DFT results

At the r²SCAN level, cleavage on the (11-20) plane of Mg (P6₃/mmc, #194) (fracture between adjacent planes of atoms initially 1.59 Å apart) shows a traction at a rigid opening displacement of 0.15 Å of 3.49 GPa, a traction at a rigid opening displacement of 0.3 Å of 5.85 GPa, a traction at a rigid opening displacement of 0.45 Å of 7.35 GPa, a traction at a rigid opening displacement of 0.6 Å of 8.18 GPa, a traction at a rigid opening displacement of 0.8 Å of 8.44 GPa and a traction at a rigid opening displacement of 1.05 Å of 8.06 GPa.

At the r²SCAN level, cleavage through a sheet of Ti on Mo sites in the (001) plane of MoSi2 (I4/mmm) (C11b structure, 2.44 Ti per nm² or 1 per 4 primitive cells of the plane, neutral cell, cut between atomic planes 1.33 Å apart, with Si outermost on both sides) shows a traction at a rigid opening displacement of 0.25 Å of 26.2 GPa, a traction at a rigid opening displacement of 0.45 Å of 32.9 GPa, a traction at a rigid opening displacement of 0.57 Å of 33.8 GPa, a traction at a rigid opening displacement of 0.65 Å of 33.5 GPa, a traction at a rigid opening displacement of 0.9 Å of 30.2 GPa and a traction at a rigid opening displacement of 1.4 Å of 17.9 GPa.

According to r²SCAN, cleavage on the (0001) plane of Zr (P6₃/mmc, #194) (fracture between adjacent planes of atoms initially 2.58 Å apart) (remark: r2SCAN probably overstates the clean faces' magnetism) has a traction at a rigid opening displacement of 0.15 Å of 6.15 GPa, a traction at a rigid opening displacement of 0.3 Å of 10.9 GPa, a traction at a rigid opening displacement of 0.45 Å of 14.3 GPa, a traction at a rigid opening displacement of 0.6 Å of 16.5 GPa, a traction at a rigid opening displacement of 0.8 Å of 18.1 GPa and a traction at a rigid opening displacement of 0.95 Å of 18.4 GPa.

At the r²SCAN level, cleavage on the (211) plane of TiC (Fm-3m) (a cut that shares one atomic plane's atoms between the two sides, with C outermost on one side and Ti on the other) (remark: r2SCAN probably overstates the clean faces' magnetism; this cut was chosen for its relaxed work, and a flat one may break fewer bonds) shows a traction at a rigid opening displacement of 1.05 Å of 55.9 GPa, a traction at a rigid opening displacement of 1.4 Å of 41.7 GPa, a traction at a rigid opening displacement of 1.9 Å of 21.9 GPa, a traction at a rigid opening displacement of 2.6 Å of 6.76 GPa and a traction at a rigid opening displacement of 3.6 Å of 1.78 GPa.

At the r²SCAN level, cleavage on the (111) plane of CHf (Fm3̄m, #225) (split across an interplanar gap of 1.34 Å, exposing hafnium on one face and carbon on the opposite face) (remark: r2SCAN probably overstates the clean faces' magnetism) shows a traction at a rigid opening displacement of 0.15 Å of 31.8 GPa, a traction at a rigid opening displacement of 0.3 Å of 53.9 GPa, a traction at a rigid opening displacement of 0.45 Å of 67.4 GPa, a traction at a rigid opening displacement of 0.6 Å of 73.4 GPa, a traction at a rigid opening displacement of 0.68 Å of 74.4 GPa and a traction at a rigid opening displacement of 0.8 Å of 72.8 GPa.

According to r²SCAN, cleavage through a sheet of As on Cu sites in the (100) plane of Cu (Fm3̄m, #225) (As areal density 3.92 nm⁻², i.e. 1 per 4 in-plane primitive cells, uncharged cell, interlayer spacing 1.79 Å at the cut) has a traction at a rigid opening displacement of 0.25 Å of 14.7 GPa, a traction at a rigid opening displacement of 0.45 Å of 18.4 GPa, a traction at a rigid opening displacement of 0.54 Å of 18.8 GPa, a traction at a rigid opening displacement of 0.65 Å of 18.4 GPa, a traction at a rigid opening displacement of 0.9 Å of 16.0 GPa and a traction at a rigid opening displacement of 1.4 Å of 9.88 GPa.

According to r²SCAN, cleavage on the (110) plane of Ir (Fm3̄m, #225) (fracture between adjacent planes of atoms initially 1.36 Å apart) (remark: r2SCAN probably overstates the clean faces' magnetism) has a traction at a rigid opening displacement of 1.05 Å of 33.8 GPa, a traction at a rigid opening displacement of 1.4 Å of 25.8 GPa, a traction at a rigid opening displacement of 1.9 Å of 15.3 GPa, a traction at a rigid opening displacement of 2.6 Å of 6.30 GPa and a traction at a rigid opening displacement of 3.6 Å of 1.44 GPa.

According to r²SCAN, cleavage through a sheet of Cr on Co sites in the (111) plane of CoSi₂ (Fm3̄m, #225) (fluorite prototype, 2.05 Cr/nm² or 1 per 4 primitive cells in the plane, uncharged cell, cleavage between planes with d = 1.53 Å, Si outermost on both fracture surfaces) has a traction at a rigid opening displacement of 0.25 Å of 26.4 GPa, a traction at a rigid opening displacement of 0.45 Å of 29.7 GPa, a traction at a rigid opening displacement of 0.65 Å of 26.9 GPa, a traction at a rigid opening displacement of 0.9 Å of 20.9 GPa, a traction at a rigid opening displacement of 1.4 Å of 8.61 GPa and a traction at a rigid opening displacement of 2.2 Å of 1.97 GPa.

According to r²SCAN, cleavage on the (100) plane of TiAl3 (I4/mmm) (D022 structure, cut between atomic planes 1.91 Å apart, with Ti and Al outermost on both sides) (remark: r2SCAN probably overstates the clean faces' magnetism) has a traction at a rigid opening displacement of 1.05 Å of 22.2 GPa, a traction at a rigid opening displacement of 1.4 Å of 16.4 GPa, a traction at a rigid opening displacement of 1.9 Å of 8.30 GPa, a traction at a rigid opening displacement of 2.6 Å of 2.65 GPa and a traction at a rigid opening displacement of 3.6 Å of 0.71 GPa.